Computed values

## protolytic cleavage of a ligand from MoF6 by CH3C(O)OH yielding Mo(CH3C(O)O)F5 and HF in the gas phase
transition-state theory with Eckart tunneling on CCSD(T)//ωB97X-D3(BJ) results
remark: the same calculation in ωB97M-V missed its lab check on rates; its basis overbinds saddles with such heavy atoms, so the barrier is probably too low
log10 rate constant (cm3 molecule-1 s-1, 100 °C, high-P limit): -18.9
log10 rate constant (cm3 molecule-1 s-1, 200 °C, high-P limit): -17.9
log10 rate constant (cm3 molecule-1 s-1, 300 °C, high-P limit): -17.3
log10 rate constant (cm3 molecule-1 s-1, 400 °C, high-P limit): -16.8

## 4H-SiC, interstitial fluorine atom next to a silicon antisite on the carbon site, quasi-cubic (k) C site, total magnetic moment 1 μB for q = +2 and 0 μB for q = +1, metastable configuration for q = +1
r2SCAN results
remark: one charge is never the lowest (negative U); one charge would lose its carrier to a band; such energies were too low in their lab check
Eem for electron capture at q = +2 (vertical, if radiative): 1.86 eV
vertical optical ionization energy, hole to the valence band, initial charge state +2: 0.75 eV

## cubic diamond (C), substitutional antimony, charge 0, spin 1/2, about C3v symmetry, nucleus: C with 4 C at 1.53 to 1.55 Å, 4.39 Å from the atom with the most spin, mean of 3 alike
HSE06 results
remark: the cell is far too small for this state
¹³C hyperfine tensor eigenvalue with the smallest absolute value: 39.1 MHz
principal ¹³C hyperfine coupling constant of intermediate magnitude: 39.2 MHz
largest-magnitude principal value of the ¹³C hyperfine tensor: 40.5 MHz
core-polarization contribution to the ¹³C isotropic hyperfine coupling constant: 0.92 MHz

## clean In2O3(111) (bixbyite, space group Ia-3), surface In atom (bonded to 5 O, and to Cl of the adsorbate; 1.3 Å below the adsorbate-free surface's top heavy atom) beside intact adsorbed MoO2Cl2, coverage = 0.56/nm2
PBEsol ΔSCF on r2SCAN+rVV10 geometries results
remark: its lab check passed, but had no case like this; at best metastable, as a reacted form is lower
ΔBE(In 3d5/2) vs. the substrate peak: 0.48 eV

## clean Co(0001), C atom (bonded to 3 H and C) of intact adsorbed BuOH, coverage = 1.19/nm2
PBEsol ΔSCF on r2SCAN+rVV10 geometries results
remark: not checked against measurements; the hole is probably overscreened in this small cell
core-level C 1s binding-energy shift (relative to C bonded to 3 H and C in gaseous BuOH, after adding the adsorbate-free surface's work function): -0.69 eV

## N(CH3)2 on Al-terminated Al3Ti(110) with 8.6 C atoms per nm² preadsorbed, slab cell with a surface area of 1.4 nm²
rev-vdW-DF2 results
remark: the surface itself rearranges; the layer rearranges into a lower form than its reference; the layer has a lower arrangement that the search missed; may include a further rebuilding of the surface
minimum adsorbate–surface N–Al distance: 2.01 Å
d(C–H) in the adsorbate: 1.10 Å
longest intra-adsorbate C-N bond length: 1.49 Å

## thermal ALD of Mo on Mo(111) using MoO2(acac)2 followed by N2H4, doses: 10 Pa for 2 s then 100 Pa for 10 s, with 5 s purges, acac: acetylacetonate
a mean-field microkinetic model on RPBE//rev-vdW-DF2 (worse than guessing on published processes) results
remark: this model missed its lab check; the precursor already loosens a ligand as it lands; the model has no sink for the precursor's carbon, so any that stays limits growth; saturation is unsure, as dense layers rebuild the surface; no growth of Mo, with solid Mo2C favoured; that may be false, as this functional puts deposition too far uphill
net Mo GPC at 200 °C: 0.00 atoms/nm²
net Mo GPC at 400 °C: 0.0061 atoms/nm²

## baddeleyite (ZrO2), substitutional tantalum impurity at the zirconium site next to a substitutional lanthanum impurity at the zirconium site, charge -1, spin 1/2, about C1 symmetry, nucleus: Ta with 7 O at 1.99 to 2.25 Å, part of the defect and with the most spin
PBEsol on HSE06 geometries results
remark: transition-metal guests' couplings missed their lab check; the orbital term is left out, and may be large; the isotropic part lacks core polarization
tantalum-181 axial hyperfine constant (A∥ − a)/2: -51.4 MHz

## c-Si, interstitial lithium atom next to substitutional platinum, charge 0, spin 1/2, about C1 symmetry, nucleus: Si with 1 Pt at 2.34 Å, 3 Si at 2.37 to 2.38 Å and 1 Li at 2.66 Å, 2.34 Å from the atom with the most spin
DD-PBE0 on HSE06 geometries results
remark: the ground state is unsure
net spin within the atom's Voronoi cell: 0.011 electrons

## hafnium nitride (HfN) (space group Fm-3m), osmium hopping between interstitial positions
r2SCAN results
QTAIM charge of Os in the ground-state configuration: -1.58 e
Os magnetic moment in the lowest-energy configuration: 0 μ_B
defect-induced volume change upon relaxation, lowest-energy state: 28.7 Å3
nearest osmium-nitrogen separation in the lowest-energy state: 1.95 Å
nearest osmium-hafnium separation in the lowest-energy state: 2.38 Å

## Ta2N (space group P-31m), Ge migration by the vacancy mechanism, on Ta's site, paired with a vacancy of Ta
PBEsol on r2SCAN geometries results
remark: not checked against measurements
solute–vacancy binding energy (positive = attractive): 0.98 eV

## intermetallic Ru2Al3 (space group I4/mmm), vacancy-mediated migration of magnesium, substitutional on the Ru site, paired with V_Ru
r2SCAN results
remark: this method missed its lab check; an upper bound
activation energy of diffusion at a fixed vacancy concentration: 2.85 eV

## In2O3 (Ia-3) with I on 2.08% of the O sites (9.5×10²⁰ cm⁻³), periodic array of neutral dopants, at the undoped r2SCAN lattice, no spin-orbit coupling
HSE06 on r2SCAN geometries results
remark: not checked against measurements
Fermi level relative to the conduction band minimum in the rigid-band model of the undoped host with the same number of electrons: 1.201 eV
density of states at the Fermi energy for a rigid-band model of the pristine host with equal electron density: 1.5e+21 per eV per cm³

## hydroxylated wurtzite ZnO(0001), with 5.6 bridging OH per nm², F atom (bonded to Zn of the surface) of intact adsorbed ClF3, coverage 0.92 per nm²
r2SCAN on r2SCAN+rVV10 geometries results
remark: the slab has an unscreened polarization field; partly dissociated, with a bond stretched by over 18%; at best metastable, as a reacted form is lower; a bond of the surface opens
ground-state Bader charge of F: -0.66 e
Bader charge of F with the core hole (hole charge included): -0.02 e
adsorbate Bader electron gain in the core-hole state (overstates charge transfer): 0.22

## α-cristobalite SiO2(101) with 4.9 single silanols per nm², band of the bend of OH bonded to Si (mixed with the Si-O stretch of OH bonded to Si; the 4th highest in wavenumber of 4 such; one mode per cell) at the reacting site after the step O-H* + Si(nPr)(OMe)3 → O-Si(nPr)(OMe)2* + MeOH, 1.6 nm² cell
PBEsol results
remark: not checked against measurements; the product may have lower forms; rough, from few k-points
total in-plane IR intensity per cell (both components added): 230 km/mol

## Si3N4, recoiling Si atom, β-Si3N4 structure, bonded to 4 N, 182-atom cell at 0 K, kicked along [-0.54 0.06 0.49 -1], 34° from pointing at a bonded neighbour, on a line that passes 0.3 Å from the Si atom 3.0 Å ahead, one trajectory after a recoil of 97.2 eV
PBEsol on r2SCAN geometries results
remark: not checked against measurements
E_stored (relaxed defect configuration): 18.49 eV